First-principles data

## orthorhombic TmAsS (Pnma, #62)
DFT (r2SCAN) results
heat of formation: -1.77 eV/atom

## trigonal Ca₂O(OH)₂ (P3̄m1, #164)
DFT (r2SCAN) results
heat of formation: -2.33 eV/atom

## orthorhombic samarium bismuth oxide Sm₂Bi₄O₉ (P2₁2₁2, #18)
DFT (r2SCAN) results
heat of formation: -2.09 eV/atom

## BaSeS (P-1)
r2SCAN+rVV10 results
heat of formation: -1.66 eV/atom